First-principles data

Task: estimate the MACE-MPA-0 (machine-learned potential) result for a sheet of BiSbSeS2.
Answer: energy of mixing from BiSbS3 and BiSbSe3 as such sheets -0.113 meV/atom

Q: What does PBE+D3(BJ) give for a sheet of Bi3Sb3Se8S (remark: doubtful: it includes the strain energy of another functional's geometry)?
A: The energy of mixing from BiSbS3 and BiSbSe3 as such sheets is -3.423 meV/atom.